DFT results

Compound & Symmetry & System & Method & Remark & Result \\
\hline
clean TiN(100) surface & - & C atom (bonded to 3 H and N; one of 2 alike) of intact adsorbed SiH3(NMe2), coverage 0.86 per nm² & r²SCAN ΔSCF on r²SCAN+rVV10 geometries & not checked against measurements & initial-state part of the C 1s shift (relative to C bonded to 3 H and N in gaseous SiH3(NMe2), after adding the adsorbate-free surface's work function) -0.09 eV \\
rutile SnO$_2$ & P4$_2$/mnm, tetragonal & Sn vacancy, charge -4 & PBEsol (partly with r²SCAN force constants) + T-matrix & not checked against measurements; the defect's scattering is probably a little low; a charged defect's resonance can depend on the cell's size; the change in the bonds probably reaches beyond the atoms calculated; a lower structure may have been missed; this charge state may not be the stable one & lowest phonon resonance frequency (sharp or broad resonance) in the scattering phase shifts 2.2 THz \\